With r2SCAN, we obtain for HfVPd6 [Fm-3m] a magnetic moment of 0.2 μB/atom.

Calculations on InAl2TiO6 [P1] with r²SCAN+U (remark: the magnetic order is undecided) yield a magnetic moment of 0.1 μB/atom.

With HSE06, we obtain for MnAl2O5 [Cc] (remark: the magnetic order is undecided) a magnetic moment of 0.4 μB/atom.

Calculations on Mn2Ga3 [P4/m] with r2SCAN yield a magnetic moment of 0.0 μB/atom.